Calculated properties

1. tetragonal Pt2Si in I4/mmm, no. 139, tensile loading in the [110] direction, uniaxial stress state: r²SCAN shortest Pt-Pt distance (among the unstrained crystal's neighbours, at the highest stress) 2.79 Å, longest Pt-Pt distance (among the unstrained crystal's neighbours, at the highest stress) 2.94 Å, shortest Pt-Si distance (among the unstrained crystal's neighbours, at the highest stress) 2.48 Å, longest Pt-Si distance (among the unstrained crystal's neighbours, at the highest stress) 2.48 Å